ordered GaP0.4As0.4Sb0.2 (Imm2)
functional: r2SCAN+D4
hole mass (harmonic mean over directions): 0.259 m_e

CaLa2TiO6 (R3)
functional: EV93
remark: doubtful
hole mass (harmonic mean over directions): 2.450 m_e

InAuZrCl6 (P3m1)
functional: r²SCAN
remark: doubtful
hole mass (harmonic mean over directions): 1.070 m_e

SrCa2As2 (P-3m1)
functional: PBEsol
hole mass (harmonic mean over directions): 0.496 m_e
shear modulus (Hill average): 21.73 GPa
Young's modulus (Hill average): 55.07 GPa
elastic constant C11: 72.21 GPa
elastic constant C12: 32.52 GPa

ordered Fr3SI0.5Br0.5 (P-6m2)
functional: r²SCAN
remark: doubtful
hole mass (harmonic mean over directions): 4.913 m_e

SbP3O4F4 (P1)
functional: r2SCAN+D3(BJ)
remark: doubtful
hole mass (harmonic mean over directions): 2.089 m_e

ScSb2O4Cl (P4/mmm)
functional: mBJ
hole mass (harmonic mean over directions): 0.816 m_e

Y2Sc2InN5 (R3m)
functional: r²SCAN
hole mass (harmonic mean over directions): 0.434 m_e

Ba2AlNbO6 (Fm-3m)
functional: HSE06
remark: doubtful
hole mass (harmonic mean over directions): 1.182 m_e

AsNbO4 (Cmc21)
functional: r²SCAN
remark: doubtful
hole mass (harmonic mean over directions): 2.366 m_e

ordered ZnSi0.5Ge0.5Se3 (R3)
functional: r2SCAN+D3(BJ)
hole mass (harmonic mean over directions): 0.348 m_e
highest zone-centre vibration of the computed cell: 360.7 cm⁻¹
energy of mixing from ZnGeSe3 and ZnSiSe3 in the R-3 structure: 0.899 meV/atom

K3Ag3Bi2 (R-3m)
functional: r²SCAN
remark: doubtful
hole mass (harmonic mean over directions): 0.579 m_e

Ba2HgS2Br2 (C2/m)
functional: PBEsol
remark: doubtful
hole mass (harmonic mean over directions): 1.574 m_e

ordered In0.75Ga0.25Te0.25S0.75 (Pm)
functional: r²SCAN
hole mass (harmonic mean over directions): 1.806 m_e

ordered In0.5Ga0.5Se (Cc)
functional: PBEsol
hole mass (harmonic mean over directions): 0.540 m_e
shear modulus (Hill average): 14.49 GPa
Young's modulus (Hill average): 36.95 GPa
highest zone-centre vibration of the computed cell: 256.7 cm⁻¹
Poisson's ratio (Hill average): 0.275
longitudinal speed of sound in a polycrystal: 2.914 km/s

K2NaH3F6 (C2/m)
functional: HLE17
remark: doubtful
hole mass (harmonic mean over directions): 8.839 m_e